Simulation summary

orthorhombic sodium metagermanate (Cmc2₁, no. 36) was studied in derived from HSE06, and from the study of self-trapping (r2SCAN+rVV10, with the carrier's self-interaction removed), with any spin-orbit correction, where its theoretical conduction band minimum relative to the small hole polaron level, with any spin-orbit correction to Eg equals 3.04 eV.
monoclinic Na₂N₂O₅ (C2, no. 5) was studied in derived from HSE06, and from the study of self-trapping (r2SCAN, with the carrier's self-interaction removed), with any spin-orbit correction, where its theoretical conduction band minimum relative to the small hole polaron level, with any spin-orbit correction to Eg equals 1.39 eV.
tetragonal Al₃Rb₆H₄F₁₁ (P4̄2m, no. 111) was studied in derived from HSE06, and from the study of self-trapping (r2SCAN, with the carrier's self-interaction removed), with any spin-orbit correction, where its theoretical conduction band minimum relative to the small hole polaron level, with any spin-orbit correction to Eg equals 3.39 eV.
orthorhombic GaNa₃SiO₅ (Pna2₁, no. 33) was studied in derived from HSE06, and from the study of self-trapping (r2SCAN, with the carrier's self-interaction removed), with any spin-orbit correction, where its theoretical conduction band minimum relative to the small hole polaron level, with any spin-orbit correction to Eg equals 2.55 eV.